{"formula": "rhombohedral Ba2O6SrW", "sg": "R-3", "xc": "DFT (PBEsol)", "average electron effective mass [m₀]": 0.80}